Simulation summary

Ni2Si3 (P63/mmc), (0001) surface, ending in Si over Ni
functional: DFT-r2SCAN
outer atoms move out from slab middle (Si): -0.24 Å

(110)-oriented orthorhombic Nb2BN surface (Cmcm), terminated by Nb over N, Nb and B
functional: DFT-r2SCAN
outer atoms move out from slab middle (Nb): -0.04 Å

RbNiBr3 (P63/mmc), (11-20) surface, ending in Br over RbNiBr
functional: r²SCAN+U+rVV10
outer atoms move out from slab middle (Br): -0.07 Å

pyrite FeS2 (Pa-3), (111) surface, ending in 3 S over S
functional: DFT-r2SCAN
outer atoms move out from slab middle (S): -0.19 Å

(110)-oriented monoclinic Zr2Cr3Mn surface (C2/m), terminated by a half layer of Cr over Zr
functional: DFT-r2SCAN
outer atoms move out from slab middle (Cr): -0.01 Å

(10-2)-oriented monoclinic Sr6Zn2N surface (P21/c), terminated by Sr over Sr and Zn
functional: DFT-r2SCAN
outer atoms move out from slab middle (Sr): -0.12 Å

(110)-oriented orthorhombic Cs2PdSb2 surface (Cmcm), terminated by Cs over Sb and Cs
functional: r²SCAN+rVV10
outer atoms move out from slab middle (Cs): -0.35 Å

ScTi4N5 (Immm), (011) surface, ending in half a plane of N over Ti, N, Ti, N and Sc
functional: DFT-r2SCAN
outer atoms move out from slab middle (N): 0.01 Å

(01-12)-oriented rhombohedral Ba3Ru2O9 surface (R-3c), terminated by O over BaO
functional: DFT-r2SCAN
outer atoms move out from slab middle (O): -0.06 Å

(111)-oriented pyrite-type PdF2 surface, terminated by 3 F over F
functional: DFT-r2SCAN
outer atoms move out from slab middle (F): -0.11 Å

(001)-oriented monoclinic Pb2CdO2Cl2 surface (C2/m), terminated by Cl over Pb
functional: r²SCAN+rVV10
outer atoms move out from slab middle (Cl): -0.04 Å

Ba6In5N (R-3c), (10-11) surface, ending in half a plane of N over In
functional: DFT-r2SCAN
outer atoms move out from slab middle (N): -0.91 Å

(0001)-oriented trigonal WFeP8 surface (P-31c), terminated by a half layer of Fe over P
functional: DFT-r2SCAN
outer atoms move out from slab middle (Fe): -0.16 Å

(210)-oriented cubic Ba6In2O surface (Fm-3m), terminated by a half layer of Ba2In2 over Ba
functional: DFT-r2SCAN
outer atoms move out from slab middle (Ba): -0.56 Å
outer atoms move out from slab middle (In): -0.70 Å

(105)-oriented tetragonal SrO2 surface (I4/mmm), terminated by a half layer of SrO2 over SrO2
functional: DFT-r2SCAN
outer atoms move out from slab middle (Sr): -0.20 Å
outer atoms move out from slab middle (O): -0.03 Å

(100)-oriented tetragonal PrRhGe3 surface (I4mm), terminated by PrRhGe3 over PrRhGe3
functional: DFT-r2SCAN
outer atoms move out from slab middle (Pr): -0.24 Å
outer atoms move out from slab middle (Ge): 0.09 Å
outer atoms move out from slab middle (Rh): -0.14 Å

(001)-oriented tetragonal KPdPS4 surface (P42/mnm), terminated by a half layer of K over S
functional: r²SCAN+rVV10
outer atoms move out from slab middle (K): -0.26 Å

Cu2GaCrO4 (P-3m1), (01-11) surface, ending in half a plane of O over half a plane of CuO, half a plane of Ga, half a plane of CuO, half a plane of O and Cr
functional: r²SCAN+U
outer atoms move out from slab middle (O): -0.01 Å

(0001)-oriented hexagonal BaAgBi surface (P63/mmc), terminated by a half layer of Ba over AgBi
functional: r²SCAN+rVV10
outer atoms move out from slab middle (Ba): -0.41 Å

(11-22)-oriented hexagonal Sc2(HPO3)3 surface (P63/m), terminated by H (out of H2O2) over O, O (out of PO), HO (out of HPO), Sc2PO, O, P (out of HPO), P (out of PO), HO2 (out of H2O2) and 2 O
functional: DFT-r2SCAN
outer atoms move out from slab middle (H): 0.10 Å

(001)-oriented tetragonal Ba3Sc2O5F2 surface (I4/mmm), terminated by F over Ba
functional: DFT-r2SCAN
outer atoms move out from slab middle (F): -0.08 Å

(100)-oriented monoclinic BaSnS2 surface (P21/c), terminated by S over Sn and S
functional: r²SCAN+rVV10
outer atoms move out from slab middle (S): -0.05 Å

Ba2TmCu3O6 (P4/mmm), (103) surface, ending in O over O and O
functional: DFT-r2SCAN
outer atoms move out from slab middle (O): -0.54 Å

(112)-oriented tetragonal BaLa2MnS5 surface (I4/mcm), terminated by a half layer of Mn2S2 over S
functional: DFT-r2SCAN
outer atoms move out from slab middle (S): -0.28 Å
outer atoms move out from slab middle (Mn): -0.32 Å